{"formula": "As2Cs3KNa2", "sg": "C2/m, #12", "xc": "r2SCAN", "average distance between Na and its 2 nearest neighbours [angstrom]": 2.825, "average distance between K and its 2 nearest neighbours [angstrom]": 3.334}